DFT results

NaCuO2 (sodium cuprate(III)) in C2/m, ion: Na, by: vacancy, directions: 1 / r²SCAN (on a learned potential's structures, which DFT didn't relax again where its forces were small, with any size correction from that potential's own relaxations) / migration barrier for Na by vacancies: 0.09 eV
Na3NO4 (sodium orthonitrate) in R3c, ion: Na, by: vacancy, directions: 1 / PBEsol (on a learned potential's structures, which DFT didn't relax again where its forces were small, with any size correction from that potential's own relaxations) / migration barrier for Na by vacancies: 0.01 eV
Na4WO5 in C2/c, ion: Na, by: vacancy, directions: 1 / r²SCAN (on a learned potential's structures, which DFT didn't relax again where its forces were small, with any size correction from that potential's own relaxations) / migration barrier for Na by vacancies: 0.63 eV
Na2Zn(SeO4)2·2H2O in P-1 / r²SCAN (on a learned potential's structures, which DFT didn't relax again where its forces were small, with any size correction from that potential's own relaxations) / migration barrier for Na by vacancies: 1.12 eV